Simulation summary

bare NiSi(010), in the setting Pnma, whose b is the shortest axis, surface Ni atom (bonded to H and 4 Si, and to Al of the adsorbate; 0.1 Å above the adsorbate-free surface's top heavy atom) beside reacted AlHMe2 (split into CH4Al (on Ni and Si) and CH3 (on Si)), coverage 0.89 per nm² by r²SCAN ΔSCF on r²SCAN+rVV10 geometries (remark: its lab check passed, but had no case like this; the thin slab distorts; the surface is metastable, as it has a lower form; other products may be lower) => Ni 2p3/2 relative binding energy (substrate line set to zero) -0.26 eV, Ni 2p3/2 core-level shift excluding final-state screening, relative to the same line of the substrate -0.26 eV, core-hole screening contribution to the Ni 2p3/2 BE shift relative to the substrate signal 0.00 eV